Simulation summary

## CoAuIn3 [P3m1], (11-20) surface, 4.5 Å film
r²SCAN+rVV10 results
surface energy γ: 1.06 J m⁻²